HSE06 hybrid DFT run on Cd4ZnSeTe4 (#8) finished: calculated energy band gap = 1.46 eV